Relaxed structures from a DFT study of CH3CH2OH adsorbed on Rh(111) precovered with 2.5 Me-amd per nm²

They can include metastable forms and reference structures, such as a clean host or a free molecule. Learned potentials proposed many of the starting structures, and made any amorphous part.

A slab (C18H42N8ORh100), relaxed in rev-vdW-DF2 with the first 50 atoms held:
169
Lattice="13.4753 0 0 -6.7377 11.67 0 0 0 25" pbc="T T F"
Rh 0 1.556 6
Rh 2.695 1.556 6
Rh 5.39 1.556 6
Rh 8.085 1.556 6
Rh 10.78 1.556 6
Rh -1.347 3.89 6
Rh 1.348 3.89 6
Rh 4.043 3.89 6
Rh 6.738 3.89 6
Rh 9.433 3.89 6
Rh -2.695 6.224 6
Rh 0 6.224 6
Rh 2.695 6.224 6
Rh 5.39 6.224 6
Rh 8.085 6.224 6
Rh -4.043 8.558 6
Rh -1.347 8.558 6
Rh 1.348 8.558 6
Rh 4.043 8.558 6
Rh 6.738 8.558 6
Rh -5.39 10.892 6
Rh -2.695 10.892 6
Rh 0 10.892 6
Rh 2.695 10.892 6
Rh 5.39 10.892 6
Rh 1.348 0.778 8.2
Rh 4.043 0.778 8.2
Rh 6.738 0.778 8.2
Rh 9.433 0.778 8.2
Rh 12.128 0.778 8.2
Rh 0 3.112 8.2
Rh 2.695 3.112 8.2
Rh 5.39 3.112 8.2
Rh 8.085 3.112 8.2
Rh 10.78 3.112 8.2
Rh -1.347 5.446 8.2
Rh 1.348 5.446 8.2
Rh 4.043 5.446 8.2
Rh 6.738 5.446 8.2
Rh 9.433 5.446 8.2
Rh -2.695 7.78 8.2
Rh 0 7.78 8.2
Rh 2.695 7.78 8.2
Rh 5.39 7.78 8.2
Rh 8.085 7.78 8.2
Rh -4.043 10.114 8.2
Rh -1.347 10.114 8.2
Rh 1.348 10.114 8.2
Rh 4.043 10.114 8.2
Rh 6.738 10.114 8.2
Rh 1.349 2.335 10.341
Rh 8.088 4.667 10.347
Rh -0.001 9.336 10.346
Rh 5.391 9.337 10.346
Rh 2.698 0.003 10.371
Rh -1.352 2.343 10.379
Rh 6.748 2.324 10.372
Rh 9.419 2.325 10.376
Rh 4.048 2.35 10.374
Rh -2.678 4.654 10.376
Rh 0.003 4.668 10.371
Rh 2.709 4.66 10.368
Rh 5.393 4.666 10.375
Rh -4.036 7.007 10.353
Rh -1.329 6.993 10.378
Rh 1.344 6.991 10.377
Rh 4.053 6.996 10.373
Rh 6.722 6.995 10.376
Rh -2.695 9.349 10.378
Rh 2.692 9.348 10.374
Rh -5.391 9.351 10.381
Rh -6.723 11.664 10.376
Rh -1.361 11.666 10.375
Rh 1.346 11.668 10.376
Rh 4.032 11.665 10.379
Rh 0.012 1.56 12.508
Rh 2.694 1.577 12.504
Rh 5.391 1.557 12.501
Rh 10.804 1.564 12.509
Rh 1.362 3.877 12.499
Rh 6.761 3.887 12.504
Rh 9.428 3.9 12.518
Rh -2.719 6.233 12.522
Rh 2.683 6.239 12.503
Rh 8.092 6.22 12.515
Rh -4.049 8.524 12.519
Rh -1.35 8.549 12.515
Rh 1.337 8.561 12.507
Rh 4.04 8.564 12.506
Rh 6.737 8.555 12.516
Rh -0.017 10.875 12.506
Rh 5.399 10.89 12.51
Rh 8.095 1.548 12.646
Rh -1.344 3.894 12.646
Rh 4.046 3.901 12.645
Rh -0.007 6.219 12.648
Rh 5.383 6.227 12.649
Rh -2.697 10.884 12.639
Rh -5.377 10.89 12.655
Rh 2.698 10.899 12.652
N 8.144 1.387 14.684
N -1.199 4.008 14.679
N 4.11 4.058 14.684
N 0.043 5.979 14.678
N 5.264 6.086 14.682
N -2.837 10.929 14.68
N -5.168 10.959 14.69
N 2.597 11.05 14.692
H 2.799 2.432 14.799
H 10.81 2.528 14.841
H 6.802 2.988 14.791
H 8.673 5.377 14.819
H 6.056 8.019 14.803
H 3.42 9.13 14.808
H -0.784 10.534 14.788
H 6.239 10.722 14.835
H 0.823 7.907 14.871
H -2.813 6.205 15.095
C 8.788 0.417 15.339
C -0.431 4.901 15.312
C 4.762 5.031 15.333
H -4.372 8.145 15.271
C -3.996 11.057 15.331
C 0.804 6.962 15.441
C -1.591 10.914 15.44
C 7.489 2.44 15.459
C 3.496 2.983 15.455
C 11.605 2.975 15.462
C 5.866 7.16 15.47
C 3.205 9.98 15.478
C 7.085 11.004 15.482
H 1.857 6.65 15.591
H 5.447 0.256 15.771
H -1.184 2.157 15.754
H 4.244 2.256 15.825
O 8.85 5.438 15.794
H 0.135 0.35 15.869
H 8.204 3.176 15.867
H 6.832 6.854 15.905
H 4.162 10.286 15.941
C -3.491 6.292 15.97
C -3.874 7.747 16.173
H 6.882 2.025 16.285
H 2.911 3.363 16.312
H 5.19 7.506 16.274
H 2.528 9.614 16.272
H -1.646 10.247 16.319
H 7.115 10.297 16.332
H 11.124 3.392 16.365
H 0.344 7.172 16.423
H -2.968 8.35 16.351
C 8.907 0.496 16.847
C -0.076 4.684 16.768
C 4.96 4.949 16.832
C -4.006 11.332 16.82
H -2.948 5.91 16.854
H -0.15 3.625 17.038
H 0.953 5.013 16.962
H 8.923 7.859 17.035
H 1.958 0.402 17.064
H 5.97 5.289 17.095
H 9.829 0.018 17.197
H 3.693 0.054 17.165
H 8.914 1.538 17.186
H 4.84 3.925 17.2
H 1.322 11.658 17.341
H -0.739 5.252 17.441
H 4.24 5.59 17.369
H -4.229 10.419 17.395

A slab (C18H42N8ORh100), relaxed in rev-vdW-DF2 with the first 50 atoms held:
169
Lattice="13.4753 0 0 -6.7377 11.67 0 0 0 25" pbc="T T F"
Rh 0 1.556 6
Rh 2.695 1.556 6
Rh 5.39 1.556 6
Rh 8.085 1.556 6
Rh 10.78 1.556 6
Rh -1.347 3.89 6
Rh 1.348 3.89 6
Rh 4.043 3.89 6
Rh 6.738 3.89 6
Rh 9.433 3.89 6
Rh -2.695 6.224 6
Rh 0 6.224 6
Rh 2.695 6.224 6
Rh 5.39 6.224 6
Rh 8.085 6.224 6
Rh -4.043 8.558 6
Rh -1.347 8.558 6
Rh 1.348 8.558 6
Rh 4.043 8.558 6
Rh 6.738 8.558 6
Rh -5.39 10.892 6
Rh -2.695 10.892 6
Rh 0 10.892 6
Rh 2.695 10.892 6
Rh 5.39 10.892 6
Rh 1.348 0.778 8.2
Rh 4.043 0.778 8.2
Rh 6.738 0.778 8.2
Rh 9.433 0.778 8.2
Rh 12.128 0.778 8.2
Rh 0 3.112 8.2
Rh 2.695 3.112 8.2
Rh 5.39 3.112 8.2
Rh 8.085 3.112 8.2
Rh 10.78 3.112 8.2
Rh -1.347 5.446 8.2
Rh 1.348 5.446 8.2
Rh 4.043 5.446 8.2
Rh 6.738 5.446 8.2
Rh 9.433 5.446 8.2
Rh -2.695 7.78 8.2
Rh 0 7.78 8.2
Rh 2.695 7.78 8.2
Rh 5.39 7.78 8.2
Rh 8.085 7.78 8.2
Rh -4.043 10.114 8.2
Rh -1.347 10.114 8.2
Rh 1.348 10.114 8.2
Rh 4.043 10.114 8.2
Rh 6.738 10.114 8.2
Rh 1.35 2.335 10.34
Rh 8.088 4.666 10.341
Rh -0.002 9.334 10.343
Rh 5.391 9.338 10.344
Rh 2.699 0 10.373
Rh -1.352 2.345 10.378
Rh 4.048 2.346 10.372
Rh 6.75 2.322 10.371
Rh 9.423 2.327 10.369
Rh -2.682 4.667 10.393
Rh 0.002 4.667 10.37
Rh 2.71 4.659 10.364
Rh 5.392 4.665 10.374
Rh -4.037 7.005 10.362
Rh -1.338 6.989 10.4
Rh 1.342 6.991 10.372
Rh 4.053 6.998 10.368
Rh 6.721 6.994 10.381
Rh -2.692 9.347 10.376
Rh -5.391 9.351 10.38
Rh 2.693 9.35 10.373
Rh -6.723 11.664 10.374
Rh -1.36 11.665 10.373
Rh 1.347 11.668 10.375
Rh 4.033 11.665 10.377
Rh 0.013 1.557 12.504
Rh 2.697 1.574 12.503
Rh 5.395 1.555 12.499
Rh 10.804 1.563 12.506
Rh 1.367 3.872 12.495
Rh 6.759 3.886 12.5
Rh 9.424 3.887 12.507
Rh 2.69 6.24 12.492
Rh 8.078 6.217 12.507
Rh -4.057 8.542 12.508
Rh -1.339 8.56 12.515
Rh 1.339 8.562 12.505
Rh 4.041 8.566 12.503
Rh 6.732 8.558 12.517
Rh -0.014 10.878 12.504
Rh 5.398 10.889 12.509
Rh 8.098 1.552 12.646
Rh -1.33 3.878 12.639
Rh 4.047 3.893 12.638
Rh -2.731 6.248 12.582
Rh 0.012 6.213 12.648
Rh -2.696 10.884 12.643
Rh 5.379 6.223 12.66
Rh -5.375 10.889 12.662
Rh 2.697 10.902 12.652
N 8.188 1.422 14.692
N -1.161 4.002 14.727
N 4.123 4 14.682
N 0.222 5.873 14.675
N 5.193 6.071 14.7
N -2.826 10.914 14.692
H -0.732 10.859 14.737
N -5.159 10.983 14.703
N 2.593 11.059 14.697
H 2.882 2.319 14.796
H 6.917 3.078 14.8
O -2.757 6.186 14.821
H 5.867 8.045 14.826
H 3.363 9.12 14.808
H 6.237 11.157 14.819
H -2.336 5.272 14.861
H 0.943 7.814 14.918
H 10.931 2.46 14.972
H 8.657 5.914 15.037
H -4.291 8.336 15.215
C 8.818 0.439 15.346
C -0.202 4.78 15.294
C 4.723 4.995 15.342
C 3.608 2.86 15.431
H 2.108 6.563 15.407
C 1.034 6.835 15.415
C -1.578 10.85 15.447
C -3.986 10.98 15.351
H -0.897 2.008 15.46
C 7.59 2.507 15.462
C -1.633 2.833 15.468
C 5.682 7.19 15.497
C 3.189 9.98 15.477
C 7.095 11.017 15.497
C 9.534 6.253 15.631
H 4.408 2.142 15.694
H 8.347 3.218 15.848
H 4.168 10.26 15.911
H 6.637 6.958 16
H -1.495 9.918 16.037
H 6.933 10.07 16.05
H 5.294 0.05 16.118
C -4.11 7.685 16.089
H 0.348 0.181 16.224
H 6.987 2.132 16.31
H 4.948 7.511 16.26
H 2.523 9.638 16.292
H 3.079 3.164 16.351
H 11.589 3.079 16.517
H 9.658 5.564 16.488
H 0.689 6.952 16.458
H -3.2 8.031 16.603
H 0.44 3.328 16.746
C 0.325 4.417 16.664
H 1.303 4.877 16.844
C 4.878 4.904 16.848
H 8.511 7.782 16.777
C 8.958 0.519 16.852
C -4.004 11.077 16.863
H 9.879 0.028 17.189
H 2.443 0.425 17.174
H 8.986 1.559 17.194
H 4.991 3.863 17.169
H 5.76 5.459 17.187
H -4.739 10.384 17.294
H -3.03 10.855 17.305
H 8.112 0.022 17.359
H 4.002 5.324 17.371
H -0.359 4.742 17.466

A slab (C18H42N8ORh100), relaxed in rev-vdW-DF2 with the first 50 atoms held:
169
Lattice="13.4753 0 0 -6.7377 11.67 0 0 0 25" pbc="T T F"
Rh 0 1.556 6
Rh 2.695 1.556 6
Rh 5.39 1.556 6
Rh 8.085 1.556 6
Rh 10.78 1.556 6
Rh -1.347 3.89 6
Rh 1.348 3.89 6
Rh 4.043 3.89 6
Rh 6.738 3.89 6
Rh 9.433 3.89 6
Rh -2.695 6.224 6
Rh 0 6.224 6
Rh 2.695 6.224 6
Rh 5.39 6.224 6
Rh 8.085 6.224 6
Rh -4.043 8.558 6
Rh -1.347 8.558 6
Rh 1.348 8.558 6
Rh 4.043 8.558 6
Rh 6.738 8.558 6
Rh -5.39 10.892 6
Rh -2.695 10.892 6
Rh 0 10.892 6
Rh 2.695 10.892 6
Rh 5.39 10.892 6
Rh 1.348 0.778 8.2
Rh 4.043 0.778 8.2
Rh 6.738 0.778 8.2
Rh 9.433 0.778 8.2
Rh 12.128 0.778 8.2
Rh 0 3.112 8.2
Rh 2.695 3.112 8.2
Rh 5.39 3.112 8.2
Rh 8.085 3.112 8.2
Rh 10.78 3.112 8.2
Rh -1.347 5.446 8.2
Rh 1.348 5.446 8.2
Rh 4.043 5.446 8.2
Rh 6.738 5.446 8.2
Rh 9.433 5.446 8.2
Rh -2.695 7.78 8.2
Rh 0 7.78 8.2
Rh 2.695 7.78 8.2
Rh 5.39 7.78 8.2
Rh 8.085 7.78 8.2
Rh -4.043 10.114 8.2
Rh -1.347 10.114 8.2
Rh 1.348 10.114 8.2
Rh 4.043 10.114 8.2
Rh 6.738 10.114 8.2
Rh 4.041 2.337 10.345
Rh 9.434 2.335 10.343
Rh -1.345 7.003 10.345
Rh 5.395 9.338 10.344
Rh 0.004 0.013 10.378
Rh 1.333 2.321 10.375
Rh 6.736 2.348 10.376
Rh 12.127 2.329 10.372
Rh -2.682 4.659 10.377
Rh -0.015 4.661 10.383
Rh 2.688 4.668 10.353
Rh 5.392 4.669 10.38
Rh 8.077 4.665 10.376
Rh -4.044 7.014 10.38
Rh 1.353 7.02 10.384
Rh 4.054 6.995 10.376
Rh 6.727 6.994 10.369
Rh -5.374 9.328 10.373
Rh -2.691 9.338 10.371
Rh 0.013 9.329 10.367
Rh 2.698 9.334 10.376
Rh -4.025 11.663 10.376
Rh -1.35 11.662 10.376
Rh 1.359 11.664 10.372
Rh 4.031 11.664 10.373
Rh 10.755 1.548 12.502
Rh 2.704 1.569 12.514
Rh 5.379 1.567 12.509
Rh 8.08 1.56 12.509
Rh 1.373 3.903 12.518
Rh 4.02 3.88 12.52
Rh 9.434 3.885 12.508
Rh -2.684 6.221 12.509
Rh 0.007 6.218 12.52
Rh 2.695 6.215 12.518
Rh 8.113 6.234 12.504
Rh -1.338 8.543 12.496
Rh 4.06 8.553 12.504
Rh 6.734 8.57 12.509
Rh -5.412 10.897 12.507
Rh -0.013 10.905 12.502
Rh 5.389 10.877 12.508
Rh 0 1.558 12.636
Rh 5.405 6.223 12.645
Rh -2.697 10.892 12.643
Rh 2.684 10.887 12.649
Rh -1.34 3.877 12.658
Rh 6.74 3.904 12.652
Rh -4.037 8.567 12.65
Rh 1.341 8.562 12.651
N -0.104 1.661 14.675
N -1.327 3.644 14.69
N 6.686 4.096 14.694
N 5.561 6.138 14.686
N -3.948 8.738 14.687
N 1.288 8.828 14.68
N -2.667 10.685 14.679
N 2.63 10.735 14.683
H 1.336 0.146 14.796
H 4.966 0.899 14.818
H 10.338 0.914 14.801
H 7.41 2.14 14.849
H -2.144 5.561 14.838
H 8.109 7.212 14.815
H -0.295 7.466 14.785
H 4.193 7.711 14.833
H 1.135 4.601 15.009
H 2.93 2.537 15.32
C -0.804 2.59 15.331
H 3.273 5.011 15.255
C 6.233 5.18 15.335
C -3.215 9.654 15.33
C 2.007 9.745 15.333
C 0.548 0.594 15.428
C 5.006 7.264 15.432
C -1.885 11.659 15.432
C 10.09 0.064 15.46
C 7.345 3.05 15.47
C -1.979 4.681 15.482
C 8.831 7.724 15.471
C 0.463 7.903 15.458
H 5.756 8.06 15.606
H -0.864 11.287 15.653
H 6.583 11.45 15.693
H 8.381 3.327 15.751
H 10.501 4.362 15.851
H -3.958 6.952 15.869
H 1.041 7.06 15.875
H 4.306 11.339 15.859
O 1.344 4.672 15.971
C 2.761 4.54 16.116
C 3.196 3.089 16.238
H 9.486 0.458 16.298
H 1.036 0.97 16.343
H -1.354 4.996 16.336
H 8.267 8.168 16.312
H -0.078 8.419 16.271
H 4.359 0.287 16.372
H 6.783 2.793 16.386
H 4.29 3.019 16.361
H 4.569 6.955 16.396
C -1.014 2.469 16.823
C 6.51 5.322 16.818
C -3.007 9.523 16.825
C 2.131 9.66 16.841
H 3.033 5.107 17.025
H 2.711 2.604 17.101
H 11.461 2.822 17.103
H 7.504 4.926 17.061
H 6.479 6.37 17.132
H -3.072 8.478 17.145
H -2.022 9.904 17.119
H 12.56 1.433 17.162
H 1.977 8.634 17.192
H 3.126 9.987 17.167
H 1.391 10.305 17.345
H -0.273 3.088 17.356
H 5.775 4.764 17.422
H -3.766 10.096 17.386
